Computed values

LiBa3N in P63/mmc, neutral N vacancy, 30-atom cell; r2SCAN meta-GGA; mean outward relaxation of the nearest neighbours around the defect: 0.230 angstrom; maximum displacement of a host atom from its unrelaxed position: 0.240 angstrom
VHfLi₂O₄ in P4/mmm, No. 123, substitutional Ag on the Li site (Ag_Li), 12.5% Ag; DFT (PBEsol); cell length a: 4.276 angstrom; unit-cell parameter c: 4.107 angstrom; average distance from the impurity site to the 6 nearest atoms: 2.302 angstrom; per-atom volume change ΔV/V0: 2.689 %